Calculated properties

HSE06 gives Al2CuPt2 (P4/mbm) a density of states within about 0.4 eV of the Fermi energy of 0.184 states/eV per atom.
HSE06 predicts that Au substituting for Si in ThSi2-type YSi2 (I41/amd) (1 in 20) has a density of states within about 0.4 eV of the Fermi energy of 0.335 states/eV per atom.
r2SCAN predicts that Al5Ti (C2/m) has a density of states within about 0.4 eV of the Fermi energy of 0.582 states/eV per atom.
PBEsol gives Pd_Cu (site 2 of 2) in AlCu3 (I4/mmm) (Pd doping level: 6.67%) a density of states within about 0.4 eV of the Fermi energy of 0.309 states/eV per atom.
BEEF-vdW predicts that Mn_Pt in NaO4Pt3 (Pm-3n) (substituted fraction x = 1/12) has a density of states within about 0.4 eV of the Fermi energy of 0.257 states/eV per atom, a spin polarisation near the Fermi level of 14.81 %, a net magnetic moment of the simulation cell (spin only) of 3.694 μ_B and a highest spin moment of any atom of 3.449 μ_B.
PBEsol gives Fe12GaGe3 (Imm2) a density of states within about 0.4 eV of the Fermi energy of 0.826 states/eV per atom, a spin polarisation near the Fermi level of -17.02 %, a highest spin moment of any atom of 2.096 μ_B and an energy of mixing ΔE_mix (reference states: Fe3Ge and Fe3Ga, both in space group P63/mmc) of -3.837 meV/atom.
optB86b-vdW gives GaPt3Sc4 (R-3m) a density of states within about 0.4 eV of the Fermi energy of 0.660 states/eV per atom.
r2SCAN predicts that Zr substituting for Hf in Hf3N (R-3c) (1 in 24) has a density of states within about 0.4 eV of the Fermi energy of 0.602 states/eV per atom.
MVS predicts that a neutral Pt-on-Hf antisite in ScHfPtPd (F-43m) (32-atom cell) has a density of states within about 0.4 eV of the Fermi energy of 0.606 states/eV per atom.
r2SCAN+SOC predicts that a neutral Bi-on-Au antisite in PdAuBi6 (R-3) (32-atom cell) has a density of states within about 0.4 eV of the Fermi energy of 0.517 states/eV per atom.
HSE06 gives Zn_Ni in nickel trialuminide (NiAl3) (Pnma) (substituted fraction x = 1/8) (remark: doubtful) a density of states within about 0.4 eV of the Fermi energy of 0.224 states/eV per atom.
r2SCAN predicts that Cd substituting for In in Cu2In (Fd-3m) (1 in 8) (remark: doubtful) has a density of states within about 0.4 eV of the Fermi energy of 0.322 states/eV per atom.
OFR2 gives P3SZr4 (R-3m) a density of states within about 0.4 eV of the Fermi energy of 0.463 states/eV per atom.
optB88-vdW gives Bi_Sn (site 1 of 3) in PtS5Sn3Te3 (Cm) (substituted fraction x = 1/6) a density of states within about 0.4 eV of the Fermi energy of 0.316 states/eV per atom.
r2SCAN predicts that Mn_Rh in AlCuRhSc (F-43m) (substituted fraction x = 1/8) has a density of states within about 0.4 eV of the Fermi energy of 0.531 states/eV per atom, a spin polarisation near the Fermi level of -5.48 %, a net magnetic moment of the simulation cell (spin only) of 4.24 μ_B and a highest spin moment of any atom of 3.913 μ_B.
r2SCAN+SOC predicts that Zr substituting for Y in MgY2Rh4P3 (C222) (1 in 6) has a density of states within about 0.4 eV of the Fermi energy of 0.431 states/eV per atom.
r2SCAN predicts that Vac_Y (q = 0) in BY (Cmcm) (36 atoms/cell) has a density of states within about 0.4 eV of the Fermi energy of 0.608 states/eV per atom.
WC gives In_Sn in Sn3ZnZr5 (P6_3/mcm) (substituted fraction x = 1/12) a density of states within about 0.4 eV of the Fermi energy of 0.764 states/eV per atom.
r2SCAN+SOC gives Vac_Pd (q = 0) (next to 5 Pd, 8 Zn and 1 Zr) in Pd4Zn5Zr (P4/mmm) (40 atoms/cell) a density of states within about 0.4 eV of the Fermi energy of 0.425 states/eV per atom.
r2SCAN+D3(BJ)-ATM+SOC gives Ge_Sb in SbY2 (I4/mmm) (substituted fraction x = 1/10) a density of states within about 0.4 eV of the Fermi energy of 1.006 states/eV per atom.
r2SCAN+D3(BJ) gives Au2Nb2Rh (Immm) a density of states within about 0.4 eV of the Fermi energy of 0.675 states/eV per atom.
BEEF-vdW predicts that MoSe4Ta (Pmma) has a density of states within about 0.4 eV of the Fermi energy of 0.569 states/eV per atom.
r2SCAN+D3(BJ)-ATM+SOC predicts that a neutral N interstitial in Ru4Ir (R-3m) (35-atom cell) has a density of states within about 0.4 eV of the Fermi energy of 0.896 states/eV per atom.
OFR2 predicts that P3Pd4Sr2Zn (C222) has a density of states within about 0.4 eV of the Fermi energy of 0.483 states/eV per atom.
SOGGA11 predicts that Ge substituting for C (site 1 of 2) in ZrTa4C3 (P63/mmc) (16.7% Ge) has a density of states within about 0.4 eV of the Fermi energy of 0.617 states/eV per atom.
r2SCAN predicts that Sn substituting for Ga in MgPd2Ga (P63/mmc) (1 in 8) has a density of states within about 0.4 eV of the Fermi energy of 0.383 states/eV per atom.
PBEsol predicts that Pt_Ag (q = 0) in AgAl3CuPt (Pmm2) (24 atoms/cell) has a density of states within about 0.4 eV of the Fermi energy of 0.392 states/eV per atom.
HSE06 predicts that a neutral Ge vacancy in LaTiGe3 (P63/mmc) (30-atom cell) has a density of states within about 0.4 eV of the Fermi energy of 0.304 states/eV per atom.
HSEsol predicts that Sn_P in In2PSb (P3m1) (substituted fraction x = 1/9) has a density of states within about 0.4 eV of the Fermi energy of 0.146 states/eV per atom.
r2SCAN gives a neutral Ba vacancy in Ba2ZrMoO6 (I4/mmm) (30-atom cell) a density of states within about 0.4 eV of the Fermi energy of 0.278 states/eV per atom, a spin polarisation near the Fermi level of 79.28 %, a net magnetic moment of the simulation cell (spin only) of 3.989 μ_B and a highest spin moment of any atom of 1.125 μ_B.
HSE06 gives a neutral Ru-on-V antisite in NbVRu2 (P4/mmm) (32-atom cell) a density of states within about 0.4 eV of the Fermi energy of 0.693 states/eV per atom.
rVV10 gives O_S in tantalum disulphide (TaS2) (R-3m) (O doping level: 5.56%) (remark: doubtful: a reported test of magnetic order or of stability may not show what is said of it) a density of states within about 0.4 eV of the Fermi energy of 0.394 states/eV per atom.